DFT results

| compound | space group | case | functional | result |
|---|---|---|---|---|
| Ru3Cu2Ag | P3m1 | on the lattice of Ru3Ir2Ag | HSE06 hybrid DFT | electronic DOS in a window of about ±0.2 eV centered on the Fermi energy 0.458 states/eV per atom; spin polarisation in the vicinity of the Fermi level -5.11 %; largest atomic spin magnetic moment 1.312 μ_B |
| rhombohedral C3 Si1 Sn1 | R-3m, no. 166 | in the unit cell of GeSiC3 | SCAN | electronic DOS in a window of about ±0.2 eV centered on the Fermi energy 0.110 states/eV per atom |
| tetragonal P1 Si1 Ta2 | P4mm, no. 99 | in the unit cell of W2SiP | AM05 | electronic DOS in a window of about ±0.2 eV centered on the Fermi energy 0.430 states/eV per atom; average Fermi velocity 4.658 10⁵ m/s |
| tetragonal Al1 Ru2 Sc3 | P4/mmm, no. 123 | - | revTPSS | electronic DOS in a window of about ±0.2 eV centered on the Fermi energy 0.500 states/eV per atom |
| cubic Ag1 Ca2 Si1 | Fm-3m, no. 225 | - | r2SCAN meta-GGA | electronic DOS in a window of about ±0.2 eV centered on the Fermi energy 0.397 states/eV per atom; average Fermi velocity 5.476 10⁵ m/s; Drude plasma energy ħω_p averaged over directions 4.123 eV; ρ0λ averaged over transport directions 16.93 10⁻¹⁶ Ω m² |
| Sc2Te | P63/mmc | - | HSE06 hybrid DFT | electronic DOS in a window of about ±0.2 eV centered on the Fermi energy 1.471 states/eV per atom |
| cubic Au4 La1 Zn1 | F-43m, no. 216 | in the unit cell of LaPt4Zn | HISS | electronic DOS in a window of about ±0.2 eV centered on the Fermi energy 0.408 states/eV per atom |
| Ba2In6BiSb | Amm2 | - | r2SCAN+SOC | electronic DOS in a window of about ±0.2 eV centered on the Fermi energy 0.373 states/eV per atom |
| trigonal Rh3 Sb1 Zn2 | P-3m1, no. 164 | - | HSE06 hybrid DFT | electronic DOS in a window of about ±0.2 eV centered on the Fermi energy 0.332 states/eV per atom; shear modulus (VRH average) 70.75 GPa; Hill Young's modulus EH 188.8 GPa; elastic stiffness c11 298.2 GPa; elastic stiffness c12 139.4 GPa; elastic stiffness c13 132.4 GPa |
| hexagonal As1 C2 P1 Ti4 | P-6m2, no. 187 | - | SCAN | electronic DOS in a window of about ±0.2 eV centered on the Fermi energy 0.604 states/eV per atom |
| Ca4Ga2Al | R-3m | - | DFT-LDA | electronic DOS in a window of about ±0.2 eV centered on the Fermi energy 0.556 states/eV per atom |
| cubic Cu2 Ni1 Zn1 | Fm-3m, no. 225 | - | WC | electronic DOS in a window of about ±0.2 eV centered on the Fermi energy 0.430 states/eV per atom; average Fermi velocity 7.403 10⁵ m/s |
| tetragonal Mg1 Zn8 | I4/mmm, no. 139 | - | r2SCAN meta-GGA | electronic DOS in a window of about ±0.2 eV centered on the Fermi energy 0.283 states/eV per atom |
| orthorhombic Pd1 Si2 Zr2 | Immm, no. 71 | - | r2SCAN meta-GGA | electronic DOS in a window of about ±0.2 eV centered on the Fermi energy 0.570 states/eV per atom; Drude plasma energy ħω_p averaged over directions 4.231 eV; ρ0λ averaged over transport directions 13.43 10⁻¹⁶ Ω m² |
| hexagonal Al1 B2 Hf4 Te1 | P-6m2, no. 187 | in the unit cell of Hf4AlC2Te | AM05 | electronic DOS in a window of about ±0.2 eV centered on the Fermi energy 0.556 states/eV per atom |
| tetragonal Ag1 Cu1 La1 | P4/nmm, no. 129 | - | r2SCAN+SOC | electronic DOS in a window of about ±0.2 eV centered on the Fermi energy 0.860 states/eV per atom |